CNAS (Ca₃Al₃NbSi₂O₁₄) by GW (G0W0 from r²SCAN) => calculated band gap 6.7 eV
AgGaGe₂O₆ (C2/c) by r2SCAN => calculated band gap 1.5 eV
KGaBr₆ (P1) by r²SCAN+rVV10 => calculated band gap 2.5 eV
LaNiSb (F-43m) by HSE06 => calculated band gap 0.7 eV
C₂H₅N₂Cl (Cmc2₁) by HSE06 => calculated band gap 6.3 eV
Cu₂ScCrO₄ (P-3m1) by HSE06 => calculated band gap 3.1 eV
SrSnVF₆ (P-31c) by HSE06 => calculated band gap 2.4 eV
Li₂InCrO₄ (I-4m2) by HSE06 => calculated band gap 4.3 eV
NaPu₃S₄ (Cmmm) by HSE06 => calculated band gap 0.0 eV
BaAu₂Zn₂In (P-3m1) by r2SCAN => calculated band gap 0.0 eV
BaPtBr₄ (I-4m2) by HSE06 => calculated band gap 2.8 eV
KNb₃O₆(TeO₃)₂ (Pbcm) by HSE06 => calculated band gap 3.9 eV
calcium peroxide (CaO₂) (C2/c) by HSE06 => calculated band gap 5.3 eV
TlCu(SeO₄)₂ (R-3) by HSE06 => calculated band gap 1.5 eV
Ag₃HgF₇ (Cm) by HSE06 => calculated band gap 0.5 eV
C₆H₂₀N₃O₈P (P2₁) by r²SCAN+rVV10 => calculated band gap 5.1 eV
Tl₄Ce₃PuSe₈ (R-3m) by HSE06 => calculated band gap 1.9 eV
Sr₂SnBi₂ (P4/mbm) by HSE06 => calculated band gap 0.0 eV
C₂₆H₂₂O₁₀ (P-1) by HSE06 => calculated band gap 3.7 eV
C₄H₇I₂NS₂ (Cc) by HSE06 => calculated band gap 3.2 eV
Mg₉Ge₅ (R-3) by HSE06 => calculated band gap 0.4 eV
MoSeBr (F-43m) by HSE06 => calculated band gap 1.7 eV
Sn₈Bi (I4/mmm) by r2SCAN => calculated band gap 0.0 eV
LiMg₂ScSe₄ (P2/m) by HSE06 => calculated band gap 1.9 eV